Calculated properties

Q: What does GGA-PBEsol give for HfZrO$_{4}$ (HZO) (Pc, monoclinic)?
A: The harmonic mean of the directional hole effective masses is 1.931 m_0.

Task: estimate the r²SCAN result for AgThCuS3 (Cmcm) (on the lattice of KThCuS3) (remark: doubtful).
Answer: harmonic mean of the directional hole effective masses 1.006 m_0

Task: estimate the GGA-PBEsol result for Sc$_{4}$GaN$_{5}$ (scandium gallium nitride) (R$\bar{3}$m, rhombohedral) (lattice parameters set to Sc$_{4}$InN$_{5}$ values).
Answer: harmonic mean of the directional hole effective masses 0.638 m_0

Task: estimate the GGA-PBEsol result for Mg$_{2}$GeSiO$_{6}$ (R3, rhombohedral) (biaxial ε$_{∥}$ = -1.2%, (0001) plane).
Answer: harmonic mean of the directional hole effective masses 1.886 m_0, energy difference ΔE with respect to the unstrained lattice 4.528 meV per atom and average of the two in-plane principal stresses (tension taken as positive) -6.198 GPa